Calculated properties

cubic inverse perovskite Ca₃GeO, temperature: 300, doping: 18
functional: DFT (r2SCAN)
N_v*K* at 300 K and an electron density of 10¹⁸/cm³: 3.3
thermoelectric power factor (PF) anisotropy ratio, best/worst axis, with electron doping optimized for the best axis (T = 300 K): 1.0
p-type Fermi surface complexity factor N_v*K* (10¹⁸ cm⁻³, 300 K): 2.1
thermoelectric power factor (PF) anisotropy ratio, best/worst axis, with hole doping optimised for the best axis (T = 300 K): 1.0